Computed values

We ran r2SCAN meta-GGA on CsSnIO6 (P312) and found that its electron density-of-states effective mass is 0.61 m_0, its conduction band effective density of states N_c at 300 K is 1.2e+19 per cm³, its E_CB2 − E_CB1 is 2.91 eV, its effective hole mass is 9.0 m_0, its hole DOS effective mass is 10 m_0 and its effective valence band density of states (300 K) is 8e+20 per cm³.
We ran r2SCAN meta-GGA on DyCuS2 (Pnma) and found that its electron density-of-states effective mass is 2.3 m_0, its conduction band effective density of states N_c at 300 K is 8.5e+19 per cm³, its E_CB2 − E_CB1 is 0.00 eV, its effective hole mass is 1.1 m_0, its hole DOS effective mass is 1.1 m_0 and its effective valence band density of states (300 K) is 3e+19 per cm³.
When NH4I3 (Pnma) is calculated with r²SCAN+rVV10, the electron density-of-states effective mass is 4.2 m_0, the conduction band effective density of states N_c at 300 K is 2.1e+20 per cm³, the E_CB2 − E_CB1 is 0.00 eV, the effective hole mass is 3.5 m_0, the hole DOS effective mass is 8.5 m_0 and the effective valence band density of states (300 K) is 6.2e+20 per cm³.
When CsNaPuO3 (P2_1/m) is calculated with r2SCAN meta-GGA, the electron density-of-states effective mass is 15 m_0, the conduction band effective density of states N_c at 300 K is 1.5e+21 per cm³, the spacing of the two lowest conduction bands in the spin channel of the CBM is 0.00 eV, the energy separation to the opposite-spin conduction band minimum is 0.78 eV, the effective hole mass is 2.5 m_0 and the hole DOS effective mass is 4.3 m_0.
We ran r2SCAN meta-GGA on Tl2MgNp3O12 (C2/m) and found that its electron density-of-states effective mass is 22 m_0, its conduction band effective density of states N_c at 300 K is 2.6e+21 per cm³, its spacing of the two lowest conduction bands in the spin channel of the CBM is 0.00 eV, its energy separation to the opposite-spin conduction band minimum is 0.01 eV, its hole DOS effective mass is 20 m_0 and its effective valence band density of states (300 K) is 2.2e+21 per cm³.
We ran r2SCAN meta-GGA on ThZrF8 (P2_1/c) and found that its electron density-of-states effective mass is 15 m_0, its conduction band effective density of states N_c at 300 K is 1.4e+21 per cm³, its E_CB2 − E_CB1 is 0.00 eV, its effective hole mass is 13 m_0, its hole DOS effective mass is 11 m_0 and its effective valence band density of states (300 K) is 9.2e+20 per cm³.
When Ca3Ni2Si4O14 (C2/c) is calculated with r²SCAN+U, the electron density-of-states effective mass is 7.9 m_0, the conduction band effective density of states N_c at 300 K is 5.6e+20 per cm³, the spacing of the two lowest conduction bands in the spin channel of the CBM is 0.00 eV, the energy separation to the opposite-spin conduction band minimum is 1.58 eV, the effective hole mass is 12 m_0 and the hole DOS effective mass is 9.4 m_0.
We ran r²SCAN+rVV10 on ZnPd(NH3)4(C2O4)2·4H2O (I222) and found that its electron density-of-states effective mass is 11 m_0, its conduction band effective density of states N_c at 300 K is 9.2e+20 per cm³, its E_CB2 − E_CB1 is 0.00 eV, its effective hole mass is 14 m_0, its hole DOS effective mass is 14 m_0 and its effective valence band density of states (300 K) is 1.3e+21 per cm³.
When moganite-type AlPO4 (P2/c) is calculated with r2SCAN meta-GGA, the electron density-of-states effective mass is 0.51 m_0, the conduction band effective density of states N_c at 300 K is 9.1e+18 per cm³, the E_CB2 − E_CB1 is 1.28 eV, the effective hole mass is 9.1 m_0, the hole DOS effective mass is 8.8 m_0 and the effective valence band density of states (300 K) is 6.5e+20 per cm³.
When LiCd2AlTe4 (I-4) is calculated with r²SCAN+rVV10, the electron density-of-states effective mass is 0.18 m_0, the conduction band effective density of states N_c at 300 K is 1.9e+18 per cm³, the E_CB2 − E_CB1 is 0.73 eV, the effective hole mass is 0.70 m_0, the hole DOS effective mass is 1.8 m_0 and the effective valence band density of states (300 K) is 6.1e+19 per cm³.
When SrIn4S7 (Pmmn) is calculated with r²SCAN+rVV10, the electron density-of-states effective mass is 0.28 m_0, the conduction band effective density of states N_c at 300 K is 3.7e+18 per cm³, the E_CB2 − E_CB1 is 0.04 eV, the effective hole mass is 1.3 m_0, the hole DOS effective mass is 2.4 m_0 and the effective valence band density of states (300 K) is 9.3e+19 per cm³.
When InCrUO6 (P-31c) is calculated with r²SCAN+U, the electron density-of-states effective mass is 26 m_0, the conduction band effective density of states N_c at 300 K is 3.3e+21 per cm³, the spacing of the two lowest conduction bands in the spin channel of the CBM is 0.00 eV, the energy separation to the opposite-spin conduction band minimum is 0.05 eV, the effective hole mass is 5.1 m_0 and the hole DOS effective mass is 7.0 m_0.